{"formula": "BTe3Y4", "sg": "Cmmm, orthorhombic", "xc": "r2SCAN+rVV10", "volume [Å3/atom]": 27}
{"formula": "Cl6CuKSn", "sg": "P-31c, trigonal", "xc": "r2SCAN+rVV10", "volume [Å3/atom]": 27}
{"formula": "Ni3O9Sr4", "sg": "P321, trigonal", "xc": "r2SCAN+U", "volume [Å3/atom]": 13}
{"formula": "Tl2SrNpF8", "sg": "Pmmm", "xc": "r²SCAN", "volume [Å3/atom]": 18}
{"formula": "Nb2Si", "sg": "P-62m, hexagonal", "xc": "r²SCAN", "volume [Å3/atom]": 16}
{"formula": "FeSn4", "sg": "I4/mmm, tetragonal", "xc": "r²SCAN", "volume [Å3/atom]": 24}
{"formula": "Ba2Ga3Ge4Mg", "sg": "P-4m2, tetragonal", "xc": "r²SCAN", "volume [Å3/atom]": 23}
{"formula": "Cu2Fr2HfSe4", "sg": "C222, orthorhombic", "xc": "r2SCAN+rVV10", "volume [Å3/atom]": 29}
{"formula": "AgCu2Pt9", "sg": "P4/mmm, tetragonal", "xc": "r²SCAN", "volume [Å3/atom]": 15}
{"formula": "B2Ru5SnY2", "sg": "P4/mbm, tetragonal", "xc": "r²SCAN", "volume [Å3/atom]": 15}
{"formula": "CuRhSi2Sr", "sg": "I-4m2, tetragonal", "xc": "r²SCAN", "volume [Å3/atom]": 18}
{"formula": "V3NiAu", "sg": "I4mm", "xc": "r²SCAN", "volume [Å3/atom]": 14}